Simulation summary

With HISS, we obtain for an O vacancy near the interface of orthorhombic Hf0.5Zr0.5O2(100) on amorphous SiO2 (0.7 Å into the orthorhombic Hf0.5Zr0.5O2 from interface 1, total charge 0, reaction: the O vacancy + H2 → 2 H on its cations) (remark: one path at one site in one model; the start was held apart, and is no minimum; the H2 is bound to the site; not checked against measurements) an energy of the final state relative to the initial state of -2.24 eV.
Calculations on the surface reaction SiH3N(C(CH3)(NCH3))(CH3)(ads) → SiH2N(C(CH3)(NCH3))(CH3)(ads) + H(ads) on Ru(0001) with r²SCAN+rVV10//rev-vdW-DF2 (remark: the same calculation in rev-vdW-DF2 missed its lab check; it probably has a faster way to split; no saddle, as the path falls straight to the products; a reactant or product has no intact minimum) yield an apparent activation energy along the proposed path, relative to the reactant in the gas phase of -4.00 eV.
With ωB97M-V/SMD//B3LYP-D4, we obtain for the first intermediate in the aqueous cleavage of the Ge-O bond of GeH2(SiH3)-OH (a cluster model of SiGe) by F⁻ (3 further explicit waters, etchant at 1 mol/L, associative path; at this point: adduct) a Wiberg bond index (WBI) for the Ge-O bond to the departing group of 0.54, an IAO charge on the central Ge atom of 0.67 e, an IAO atomic charge on the departing O atom of -0.90 e and a Ge-F Wiberg bond order (new bond) of 0.24.
Calculations on Al3Zr (Pm-3m) (Zr-rich by 0.2 at.%) with RPBE + transition-state theory with r²SCAN vibrations (remark: the same calculation in r2SCAN missed its lab check on diffusion in compounds; a lower path may exist) yield an activation energy for net-transport (not tracer) diffusion of Al at 300 °C of 1.23 eV, a log10 of the mass-transport (non-tracer) diffusion coefficient of Al in cm²/s at 100 °C of -19.5, a log10 of the mass-transport (non-tracer) diffusion coefficient of Al in cm²/s at 300 °C of -13.7 and a log10 of the mass-transport (non-tracer) diffusion coefficient of Al in cm²/s at 400 °C of -12.1.
Calculations on SiCl4 adsorbed on amorphous SiO2 with 4.1 F per nm² (coverage 0.69 per nm², intact) with CCSD(T)-corrected RPA+rSE//r²SCAN+rVV10 (remark: not checked against measurements; one small patch, and a learned potential made the glass; the surface is metastable, as it has a lower form) yield an adsorption energy (negative if bound) of -0.43 eV.
Calculations on a Zn atom (bonded to 4 O and 1 H; to 4 O without the defect; 1.97 Å from the defect) at interstitial H (charge -1; as H on metal; nearest metals Zn at 1.8 Å, Zn at 2.0 Å, Ga at 2.0 Å, Ga at 2.8 Å and Zn at 3.1 Å) in non-crystalline InGaZnO4 formed by cooling at 3 kelvin per picosecond with r2SCAN (remark: such values missed their lab check; a learned potential made the glass; usually not the lowest form at this charge; the sign means little, as η is near 1) yield a C_Q (e²qQ/h) of ⁶⁷Zn of 20.3 MHz and an EFG tensor asymmetry of 0.96.
With ωB97X-D3(BJ), we obtain for gaseous SnMe(NMe2)⁺ (doublet, cation of: (dimethylamido)(methyl)tin) a stockholder (Hirshfeld) charge on Sn of 0.64 e, a Hirshfeld charge of the methyl ligand of -0.05 e, a Hirshfeld group charge q(NMe₂) of 0.41 e, a Hirshfeld spin on Sn of 0.03, a Hirshfeld spin population on the methyl ligand of 0.05 and a Hirshfeld spin on the dimethylamide ligand of 0.92.
Calculations on a Se-on-O substitution (Se_O) in ZnO (neutral defects at 1e20 cm⁻³) with PBEsol (partly with r²SCAN force constants) + T-matrix and Boltzmann transport (remark: the same calculation in r2SCAN missed its lab check) yield a lattice thermal conductivity perpendicular to the c axis at 300 K of 28.6 W m⁻¹ K⁻¹ and a c-axis lattice thermal conductivity κL at 300 K of 32.7 W m⁻¹ K⁻¹.